First-principles data

half-Heusler ScPtSn was studied in r²SCAN, where its solar absorptivity of a planar surface equals 55 %, its localised surface plasmon Q factor (−ε_1/ε_2) for 633 nm light equals 0.00, its 633 nm reflectivity equals 29 % and its T_vis (daylight, 10 nm thick film) equals 37 %.
Within r2SCAN+rVV10, rock-salt YTe in Fm-3m is found to have a solar absorptivity of a planar surface of 41 %, a localised surface plasmon Q factor (−ε_1/ε_2) for 532 nm light of 0.03, a 532 nm reflectivity of 22 % and a T_vis (daylight, 10 nm thick film) of 77 %.
Within r²SCAN, CsCl-type tin telluride is found to have a solar absorptivity of a planar surface of 39 %, a localised surface plasmon Q factor (−ε_1/ε_2) for 633 nm light of 0.00, a 633 nm reflectivity of 47 % and a T_vis (daylight, 10 nm thick film) of 14 %.
CaPtSn in #62 was studied in r²SCAN, where its solar absorptivity of a planar surface equals 43 %, its localised surface plasmon Q factor (−ε_1/ε_2) for 633 nm light equals 0.33, its 633 nm reflectivity equals 56 % and its T_vis (daylight, 10 nm thick film) equals 43 %.
Within r²SCAN, SrAlSi in #187 is found to have a solar absorptivity of a planar surface of 58 %, a localised surface plasmon Q factor (−ε_1/ε_2) for 555 nm light of 0.00, a 555 nm reflectivity of 38 %, a T_vis (daylight, 10 nm thick film) of 42 %, a polarization contrast in reflectance at 555 nm of 1 points and a principal plasma energy ratio ħω_p,mid/ħω_p,max of 1.
LiMg2Sn in #139 was studied in r²SCAN, where its solar absorptivity of a planar surface equals 39 %, its localised surface plasmon Q factor (−ε_1/ε_2) for 250 nm light equals 2.17, its 250 nm reflectivity equals 75 % and its T_vis (daylight, 10 nm thick film) equals 13 %.
platinum digermanide in #58 was studied in r²SCAN, where its solar absorptivity of a planar surface equals 50 %, its localised surface plasmon Q factor (−ε_1/ε_2) for 800 nm light equals 0.00, its 800 nm reflectivity equals 44 %, its T_vis (daylight, 10 nm thick film) equals 28 %, its polarization contrast in reflectance at 800 nm equals 11 points and its principal plasma energy ratio ħω_p,mid/ħω_p,max equals 0.75.
Within r²SCAN, Y2TiAl3 in #166 is found to have a solar absorptivity of a planar surface of 43 %, a localised surface plasmon Q factor (−ε_1/ε_2) for 555 nm light of 0.05, a 555 nm reflectivity of 53 %, a T_vis (daylight, 10 nm thick film) of 25 %, a polarization contrast in reflectance at 555 nm of 2 points and a principal plasma energy ratio ħω_p,mid/ħω_p,max of 1.
Within r²SCAN, Li2InSn2 in #139 is found to have a solar absorptivity of a planar surface of 14 %, a localised surface plasmon Q factor (−ε_1/ε_2) for 300 nm light of 1.78, a 300 nm reflectivity of 71 % and a T_vis (daylight, 10 nm thick film) of 23 %.
MoPtGe in Pnma was studied in r²SCAN, where its solar absorptivity of a planar surface equals 45 %, its localised surface plasmon Q factor (−ε_1/ε_2) for 633 nm light equals 0.00, its 633 nm reflectivity equals 55 % and its T_vis (daylight, 10 nm thick film) equals 24 %.
Ti3Te in #223 was studied in r2SCAN+rVV10, where its solar absorptivity of a planar surface equals 41 %, its localised surface plasmon Q factor (−ε_1/ε_2) for 532 nm light equals 0.15, its 532 nm reflectivity equals 56 % and its T_vis (daylight, 10 nm thick film) equals 20 %.
ScAl2B6 in #191 was studied in r²SCAN, where its solar absorptivity of a planar surface equals 45 %, its localised surface plasmon Q factor (−ε_1/ε_2) for 555 nm light equals 0.00, its 555 nm reflectivity equals 48 %, its T_vis (daylight, 10 nm thick film) equals 35 %, its polarization contrast in reflectance at 555 nm equals 13 points and its principal plasma energy ratio ħω_p,mid/ħω_p,max equals 0.50.
Within r²SCAN, Sr2In in I4/mmm is found to have a solar absorptivity of a planar surface of 35 %, a localised surface plasmon Q factor (−ε_1/ε_2) for 555 nm light of 1.22, a 555 nm reflectivity of 61 %, a T_vis (daylight, 10 nm thick film) of 59 %, a polarization contrast in reflectance at 555 nm of 19 points and a principal plasma energy ratio ħω_p,mid/ħω_p,max of 0.98.
Within r2SCAN+rVV10, NaZr3AsS4 in P3m1 is found to have a solar absorptivity of a planar surface of 64 %, a localised surface plasmon Q factor (−ε_1/ε_2) for 633 nm light of 0.00, a 633 nm reflectivity of 14 %, a T_vis (daylight, 10 nm thick film) of 69 %, a polarization contrast in reflectance at 633 nm of 4 points and a principal plasma energy ratio ħω_p,mid/ħω_p,max of 1.
thallium antimonide in #221 was studied in r2SCAN+rVV10, where its solar absorptivity of a planar surface equals 20 %, its localised surface plasmon Q factor (−ε_1/ε_2) for 633 nm light equals 1.16, its 633 nm reflectivity equals 73 %, its T_vis (daylight, 10 nm thick film) equals 26 % and its polarization contrast in reflectance at 633 nm equals 0 points.
Mg2PtCd in Fm-3m was studied in r²SCAN, where its solar absorptivity of a planar surface equals 23 %, its localised surface plasmon Q factor (−ε_1/ε_2) for 633 nm light equals 0.44, its 633 nm reflectivity equals 67 %, its T_vis (daylight, 10 nm thick film) equals 20 %, its polarization contrast in reflectance at 633 nm equals 0 points and its principal plasma energy ratio ħω_p,mid/ħω_p,max equals 1.
A15 Nb3Te was studied in r2SCAN+rVV10, where its solar absorptivity of a planar surface equals 39 % and its CIELAB a* − b* equals -7.
Within r2SCAN+rVV10, TlPbTe2Cl2 in #2 is found to have a solar absorptivity of a planar surface of 44 %, a localised surface plasmon Q factor (−ε_1/ε_2) for 1550 nm light of 3.98, a 1550 nm reflectivity of 70 % and a polarization contrast in reflectance at 1550 nm of 74 points.
Ca3CrN3 in #176 (wavelength: 633, thickness: 10) was studied in r2SCAN+rVV10, where its solar absorptivity of a planar surface equals 73 %, its VLT of a 10 nm film equals 48 % and its bandwidth of hyperbolic dispersion equals 0.00 eV.
Within r²SCAN, Mo2CoB2 in #71 is found to have a solar absorptivity of a planar surface of 41 %, a localised surface plasmon Q factor (−ε_1/ε_2) for 450 nm light of 0.00, a 450 nm reflectivity of 53 % and a polarization contrast in reflectance at 450 nm of 7 points.
Mg2Pt2Sn in #164 was studied in r²SCAN, where its solar absorptivity of a planar surface equals 37 %, its localised surface plasmon Q factor (−ε_1/ε_2) for 633 nm light equals 0.36, its 633 nm reflectivity equals 60 %, its T_vis (daylight, 10 nm thick film) equals 41 %, its polarization contrast in reflectance at 633 nm equals 27 points and its principal plasma energy ratio ħω_p,mid/ħω_p,max equals 1.
Na3TiPt2 in P4/mmm was studied in r²SCAN, where its solar absorptivity of a planar surface equals 39 %, its localised surface plasmon Q factor (−ε_1/ε_2) for 633 nm light equals 0.47, its 633 nm reflectivity equals 55 %, its T_vis (daylight, 10 nm thick film) equals 41 %, its polarization contrast in reflectance at 633 nm equals 11 points and its principal plasma energy ratio ħω_p,mid/ħω_p,max equals 1.
Li3Ge in #160 was studied in r²SCAN, where its solar absorptivity of a planar surface equals 52 %, its localised surface plasmon Q factor (−ε_1/ε_2) for 555 nm light equals 0.23, its 555 nm reflectivity equals 36 %, its T_vis (daylight, 10 nm thick film) equals 46 %, its polarization contrast in reflectance at 555 nm equals 34 points and its principal plasma energy ratio ħω_p,mid/ħω_p,max equals 1.
CaPd2As2 in #139 was studied in r²SCAN, where its solar absorptivity of a planar surface equals 48 %, its localised surface plasmon Q factor (−ε_1/ε_2) for 633 nm light equals 0.05, its 633 nm reflectivity equals 50 % and its VLT of a 10 nm film equals 43 %.
Within r²SCAN, CaGaGe in #194 is found to have a solar absorptivity of a planar surface of 50 %, a localised surface plasmon Q factor (−ε_1/ε_2) for 800 nm light of 0.00, a 800 nm reflectivity of 54 %, a T_vis (daylight, 10 nm thick film) of 22 % and a polarization contrast in reflectance at 800 nm of 17 points.
Sr3CaPt in #221 was studied in r²SCAN, where its solar absorptivity of a planar surface equals 38 %, its localised surface plasmon Q factor (−ε_1/ε_2) for 633 nm light equals 1.41, its 633 nm reflectivity equals 70 %, its T_vis (daylight, 10 nm thick film) equals 63 %, its polarization contrast in reflectance at 633 nm equals 0 points and its principal plasma energy ratio ħω_p,mid/ħω_p,max equals 1.
C49 hafnium disilicide in #63 was studied in r²SCAN, where its solar absorptivity of a planar surface equals 46 %, its localised surface plasmon Q factor (−ε_1/ε_2) for 450 nm light equals 0.00, its 450 nm reflectivity equals 52 % and its polarization contrast in reflectance at 450 nm equals 6 points.
CaGa in #63 was studied in r²SCAN, where its solar absorptivity of a planar surface equals 41 %, its localised surface plasmon Q factor (−ε_1/ε_2) for 633 nm light equals 0.36, its 633 nm reflectivity equals 62 % and its T_vis (daylight, 10 nm thick film) equals 33 %.
Within r²SCAN, anti-NiAs-type niobium nitride is found to have a solar absorptivity of a planar surface of 56 % and a T_vis (daylight, 200 nm thick film) of 0.0 %.
HfNbP in #62 was studied in r²SCAN, where its solar absorptivity of a planar surface equals 44 %, its localised surface plasmon Q factor (−ε_1/ε_2) for 450 nm light equals 0.01, its 450 nm reflectivity equals 52 % and its polarization contrast in reflectance at 450 nm equals 1 points.
Within r²SCAN, B2 AuCd in #221 is found to have a solar absorptivity of a planar surface of 16 %, a localised surface plasmon Q factor (−ε_1/ε_2) for 633 nm light of 1.03, a 633 nm reflectivity of 76 %, a T_vis (daylight, 10 nm thick film) of 20 %, a polarization contrast in reflectance at 633 nm of 0 points and a principal plasma energy ratio ħω_p,mid/ħω_p,max of 1.
CaIn7Sn in #156 was studied in r²SCAN, where its solar absorptivity of a planar surface equals 17 %, its localised surface plasmon Q factor (−ε_1/ε_2) for 633 nm light equals 1.45, its 633 nm reflectivity equals 84 %, its T_vis (daylight, 10 nm thick film) equals 14 %, its polarization contrast in reflectance at 633 nm equals 5 points and its mean imaginary relative permittivity ε″ due to interband transitions in the 800–2500 nm range equals 98.7.